First-principles data

## Mg2Zn3S4Se (No. 8), neutral selenium antisite on the sulfur site (site 2 of 4), 30-atom supercell, referenced to the pure elements
r2SCAN+D4 results
remark: doubtful: it includes the strain energy of another functional's geometry
formation enthalpy: 0.34 eV

## MoIr (No. 166), neutral hydrogen in an interstitial position, iridium-rich, 32 atoms/cell
DFT-PBEsol results
formation enthalpy: 0.24 eV

## WMo3S8 (No. 25), neutral sulfur antisite on the molybdenum site (site 3 of 3), 24-atom supercell, referenced to the pure elements
DFT (LDA) results
remark: doubtful: it includes the strain energy of another functional's geometry
formation enthalpy: 5.67 eV

## PtCo2Si6 (No. 71), neutral silicon vacancy (9-fold site), 36-atom supercell, referenced to the pure elements
DFT-PBE results
formation enthalpy: 1.47 eV

## α-CdP2, neutral cadmium vacancy, cadmium-rich, 24 atoms/cell
DFT-PBE results
remark: doubtful
formation enthalpy: 2.55 eV

## SnSi4C5 (No. 156), neutral carbon vacancy (site 4 of 5), 30-atom supercell, referenced to the pure elements
DFT-PBE results
formation enthalpy: 4.29 eV

## GeSi2N4 (Pm), neutral Ge vacancy (site 1 of 2), 28-atom cell, from the pure elements
DFT-PBE results
remark: doubtful: it includes the strain energy of another functional's geometry
formation enthalpy: 8.32 eV

## In3GaO6 (R3), neutral In interstitial, 40-atom cell, from the pure elements
PET-OMAD-S (machine-learned potential) results
formation enthalpy: 5.09 eV

## Ti8C5 (No. 166), neutral titanium vacancy (3-fold site), titanium-rich, 26 atoms/cell
DFT-r2SCAN results
formation enthalpy: 4.61 eV

## Fe2PtNi (No. 65), neutral platinum vacancy, 32-atom supercell, referenced to the pure elements
MACE-MPA-0 (machine-learned potential) results
formation enthalpy: 2.36 eV

## MgAg6Cl8 (Fm-3m), neutral Ag vacancy, 30-atom cell, from the pure elements
SevenNet-0 (machine-learned potential) results
formation enthalpy: -0.05 eV

## Ge4SSe2Te (Pm), neutral Te-on-S antisite, 32-atom cell, from the pure elements
rev-vdW-DF2 results
formation enthalpy: 0.67 eV

## Ti4InAlC2 (No. 187), neutral titanium vacancy (site 2 of 2), 32-atom supercell, referenced to the pure elements
DFT-PBEsol results
remark: doubtful: it includes the strain energy of another functional's geometry
formation enthalpy: 5.43 eV

## Ti5Ge3 (P63/mcm), neutral Ti interstitial, 32-atom cell, Ti-rich
DFT-PBE results
formation enthalpy: 2.37 eV

## TiAl3 (No. 65), neutral aluminum vacancy (next to 10 Al and 2 Ti), titanium-rich, 36 atoms/cell
PET-OMat-S (machine-learned potential) results
formation enthalpy: 0.47 eV

## HfTiN (Pmn21), neutral Ti vacancy, 24-atom cell, from the pure elements
DFT-PBE results
formation enthalpy: 3.60 eV

## CoNiSi4 (No. 123), neutral nickel vacancy, 24-atom supercell, referenced to the pure elements
SCAN results
remark: doubtful: it includes the strain energy of another functional's geometry
formation enthalpy: 2.87 eV

## BiSb7 (No. 160), neutral bismuth antisite on the antimony site (site 3 of 3), antimony-rich, 32 atoms/cell
LAK results
remark: doubtful: it includes the strain energy of another functional's geometry
formation enthalpy: -0.24 eV

## ilmenite-type MgSnO3 (R-3), neutral Mg vacancy, 40-atom cell, from the pure elements
DFT-PBE results
remark: doubtful: it includes the strain energy of another functional's geometry
formation enthalpy: 9.40 eV

## GeBi3SbTe7 (No. 156), neutral interstitial antimony, 36-atom supercell, referenced to the pure elements
rVV10 results
remark: doubtful
formation enthalpy: 2.51 eV

## monoclinic NbTe2 (No. 12), neutral niobium vacancy (site 1 of 2), niobium-rich, 27 atoms/cell
DFT-PBE results
remark: doubtful: it includes the strain energy of another functional's geometry
formation enthalpy: 2.67 eV

## β-MgPd3 (No. 221), neutral palladium antisite on the magnesium site, palladium-rich, 32 atoms/cell
PET-OMat-S (machine-learned potential) results
formation enthalpy: -0.24 eV

## wakefieldite (YVO4), neutral vanadium antisite on the yttrium site, 36-atom supercell, referenced to the pure elements
DFT-PBE results
remark: doubtful: it includes the strain energy of another functional's geometry
formation enthalpy: 5.54 eV

## RbAu4In2 (No. 140), neutral gold antisite on the indium site, 28-atom supercell, referenced to the pure elements
PET-OMAD-S (machine-learned potential) results
formation enthalpy: 0.66 eV